Simulation summary

When Li2PdZnO4 (space group P2/m) is calculated with MACE-MPA-0 (machine-learned potential), the ΘD (elastic) is 415.9 K.